DFT results

According to DFT-PBE, the (10-11) face of hexagonal IrB (P6<sub>3</sub>/mmc, #194) has a work function of 5.26 eV.

At the DFT-r2SCAN level, the He<sub>i</sub> defect in high-temperature clinoenstatite (MgSiO<sub>3</sub>) shows a binding energy of one added He atom of -0.93 eV, a volume that one added He atom takes up of 4.6 Å³ and a change of the cell's net moment with one He atom added of 0.00 μB.

According to r2SCAN+U+rVV10, CrOF (P21/m) has a volume of 11.3 Å³/atom.

According to PBE, Pt<sub>3</sub>Ru/Ir/Ru(0001) under +2% strain has a lowest exchange energy with the second layer of -0.22 eV, a height of OH above the scaling line of -0.17 eV, an overpotential of oxygen reduction of 1.39 V and an overpotential of hydrogen evolution of 0.25 V.

According to the study of a defect (r2SCAN+rVV10, against HSE06's band edges), the Sb<sub>Te</sub> defect in tetragonal KLiTe (P4/nmm, #129) has a peak of the defect's emission of 1.61 eV and a defect's classical barrier to capture of 1.46 eV.

At the DFT-r2SCAN level, SrBeF4 (Pnma) shows a net moment of 0.00 μB/atom.

According to golden rule with model ε(q) on k·p from HSE with spin-orbit coupling, exact exchange interpolated by composition, Ga<sub>4</sub>AsSb<sub>3</sub> at a strain of +1.8% has a log10 of the direct electron Auger coefficient Cn of -28.08 cm⁶/s and a log10 of the direct hole Auger coefficient Cp of -27.35 cm⁶/s.

At the DFT-PBEsol level, Ga<sub>3</sub>InAs<sub>4</sub> grown cation-first on GaAs that is strained by −0.5% shows a size of the barrier's strain of 2.34 %.